Calculated properties

r²SCAN predicts that rhombohedral SrNdNi2 (R3m, rhombohedral) has a calculated density of 5.42 g/cm3, an energy above the convex hull of competing phases of 38 meV atom⁻¹ and a density of states at the Fermi level of 0.70 per eV per atom.

r2SCAN+rVV10 gives orthorhombic La3C4Cl (Immm, orthorhombic) a calculated density of 5.48 g/cm3, an energy above the convex hull of competing phases of 19 meV atom⁻¹, a cohesive energy of 6.45 eV/atom and a density of states at the Fermi level of 0.49 per eV per atom.

r²SCAN gives tetragonal ThCo2Si2 (I4/mmm, tetragonal) a calculated density of 8.62 g/cm3, an energy above the convex hull of competing phases of -110 meV atom⁻¹, a cohesive energy of 5.69 eV/atom and a density of states at the Fermi level of 0.52 per eV per atom.

r²SCAN predicts that TiPtSi (Pnma) has a calculated density of 10.17 g/cm3, an energy above the convex hull of competing phases of -128 meV atom⁻¹, a cohesive energy of 6.08 eV/atom and a density of states at the Fermi level of 0.14 per eV per atom.